DFT results

- α-quartz SiO2 (P3221), Al on Si's site next to C on Si's site, charge -1, C1 symmetry, local vibrational mode: the 5th highest of 5, in a phonon gap: r²SCAN (remark: its lab check passed, but had no case like this) harmonic vibrational frequency 917 cm^-1, ω<sub>harm</sub> (¹²C → ¹³C at the defect's C) 893 cm^-1
- Si(100)-(2×1), with one NH2 and one H on each dimer, and every NH2 on the same side of the row, band of the symmetric N-H stretch of weakly hydrogen-bonded NH2 bonded to Si (one mode per cell) at the reacting site after the step N-H* + MoO2Cl2 → N-MoO2Cl* + HCl, 1.2 nm² cell: GGA-PBEsol (remark: the product may have lower forms) harmonic frequency 3379 cm^-1